DFT results

DFT-HSE06 run on wurtzite GaN (space group P63mc), Ge on Ga's site next to Li on Ga's site, charge 0, spin 1/2, about Cs symmetry, nucleus: Ge with 4 N at 1.83 to 1.89 Å, part of the defect, 5.12 Å from the atom with the most spin (remark: the isotropic part lacks core polarization) finished: isotropic component of the germanium-73 hyperfine tensor = 0.02 MHz, b(⁷³Ge) (hyperfine tensor with A∥ = a + 2b) = -0.07 MHz
r²SCAN molecular dynamics run on Si(100)-(2×1) with H-saturated dimers (1 H on each dimer Si), one impact of a neutral 50 eV Ar atom, incident at 55° from the normal, on a line that passes 1.07 Å from H 1.4 Å above the top and 1.85 Å from Si at the top, slab at 0 K, depths below the host's highest atom, negative above it (remark: one trajectory, not a mean) finished: kinetic energy of the substrate at t = 27.7 fs = 1.31 eV, kinetic energy of the substrate at t = 32.4 fs = 2.55 eV, kinetic energy of the substrate at t = 41 fs = 12.06 eV, kinetic energy of the substrate at t = 53.2 fs = 28.54 eV, kinetic energy of the substrate at t = 96.1 fs = 19.56 eV, kinetic energy of the substrate at t = 134.6 fs = 13.44 eV
DFT-PBEsol run on Mn diffusion along the Σ11 symmetric tilt grain boundary of fcc Cu with boundary plane (332) and tilt axis [1-10] (remark: the same calculation in r2SCAN missed its lab check; may depend on the cell's width) finished: activation energy for migration of the Mn interstitial or interstitialcy along [11-3] = 1.50 eV
DFT-HSE06 run on V_Si near the interface of HfO2 over SiO2 on Si0.75Ge0.25(001) biaxially strained to Si, 1.6 Å into the Si0.75Ge0.25 from interface 4, the lower (001) face of Si0.75Ge0.25 against SiO2, at a site bonded to 4 Si, Fermi level at the VBM of Si0.75Ge0.25, against Si (remark: one site in one model; the defect moves or rebonds away from this site; includes a wider rearrangement of the stack; not checked against measurements) finished: formation energy (q = +1) = 2.88 eV
r²SCAN on r²SCAN+rVV10 geometries run on unsupported (110) nanosheet comprising 4 cationic layers of orthorhombic Pca21-HfO2, without surface passivation, polar axis along [001] (remark: not checked against measurements; it may have no barrier to the lower form; only metastable) finished: surface energy σ (mean of both faces) = 1.7 J/m^2, ΔE vs. bulk monoclinic (P21/c) = 1054.2 meV per cation, magnitude of the vacuum potential step across the slab = 0.00 eV
PBE0-D3(BJ) on r²SCAN+rVV10 geometries run on Hf2Si2O5N2 (amorphous), reaction Si-O + H2 → Si-H + H-O of one molecule with one Si-O bond, at the bond with the most stable TS found (remark: barely checked against measurements; a learned potential made the glass; probably about 0.2 eV too low, to judge by coupled cluster on molecules; the search is unsure in glasses with a metal; the attacked bond doesn't fully break; a higher saddle may lie on the way; includes the molecule's move from another atom, where it may react more easily) finished: E_a (from the molecule's lowest state next to the bond) = 0.82 eV
HSE06 on r²SCAN geometries run on amorphous Ga-Zn oxide (Ga:Zn = 1:5), H atom (of a hydroxyl; nearest O at 0.992 and 1.59 Å; its O has Zn at 2.01 Å (which has 4 O), Zn at 2.04 Å (4 O), Zn at 2.11 Å (4 O)) at interstitial H (charge -1; as a hydroxyl; nearest metals Zn at 2.4 Å, Ga at 2.4 Å, Zn at 2.5 Å, Zn at 2.7 Å and Zn at 2.7 Å) (remark: such values missed their lab check, which had only other elements; a learned potential made the glass; metals trap two of the electrons, and in HSE06 such forms are almost never as stable as charge +1; includes a lasting rearrangement of the glass) finished: ²H C_Q = 0.202 MHz, quadrupolar asymmetry = 0.01
DFT-HSE06 run on zinc-blende InP (space group F-43m), Rh on In's site, in its lowest form at each charge finished: ΔE^f (q = +1, E_F = E_v, hydrostatic, ΔV/V_0 = -1.5%) = -104 meV, ΔE^f (q = +1, E_F = E_v, hydrostatic, ΔV/V_0 = +1.5%) = 100 meV, ΔE_f at -2% biaxial strain in the (001) plane, lowest-energy defect orientation, q = +1, E_F = E_VBM = -174 meV, ΔE_f at +2% biaxial strain in the (001) plane, lowest-energy defect orientation, q = +1, E_F = E_VBM = 182 meV, strain-induced shift in formation energy for the lowest-energy defect orientation, uniaxial stress along [110], -1% strain, q = +1, E_F = E_VBM = 5 meV, strain-induced shift in formation energy for the lowest-energy defect orientation, uniaxial stress along [110], +1% strain, q = +1, E_F = E_VBM = 16 meV